Computed values

r2SCAN+D4 gives C2H2NBr2 (P-1) a crystallographic density D_x of 2.86 g/cc. r2SCAN+rVV10 gives MnNaK₃O₃I₂ (C2/m, monoclinic) a crystallographic density D_x of 2.82 g/cc and an atomization energy per atom of 3.65 eV per atom. DFT-PBE gives GdHg (Pm-3m) a crystallographic density D_x of 11.11 g/cc, a decomposition energy ΔE_d (compound minus competing phases) of -170 meV/atom, an atomization energy per atom of 2.45 eV per atom and a total DOS at the Fermi energy of 1.52 per eV per atom. DFT-r2SCAN gives RbSrThF7 (P21/m) a crystallographic density D_x of 5.31 g/cc and an atomization energy per atom of 5.56 eV per atom.